Calculated properties

DFT (r2SCAN) run on missing O atom near the interface of amorphous SiO₂ with amorphous InGaZnO₄, atomistic model 2, 1.7 Å into the amorphous SiO2 from interface 1, at a site bonded to 2 Si (remark: one site in one model; one charge is only metastable; a nearby site is lower; a lower state of another sort isn't counted; includes a wider rearrangement of the stack; not converged with the cell's size; the same calculation in HSE06 missed its lab check) finished: +2/+1 trap level above the valence band edge of amorphous InGaZnO₄ = 1.70 eV
HISS run on V_O with added N near the a-Al₂O₃/a-InGaZnO₄ interface, 0.2 Å into the amorphous InGaZnO4 from interface 1 (remark: one site in one model; a metastable level in HSE06; includes a wider rearrangement of the stack; the same calculation in HSE06 missed its lab check) finished: +4/+3 trap level above the valence band edge of amorphous InGaZnO₄ = 2.51 eV, +3/+2 trap level above the valence band edge of amorphous InGaZnO₄ = 1.92 eV